First-principles data

In₂Ga₄P₅As in #1, Sn at the In position (Sn_In) (next to 1 As and 3 P), 1 in 4 / DFT (PBE) (remark: doubtful: it includes the strain energy of another functional's geometry) / substitution energy 0.95 eV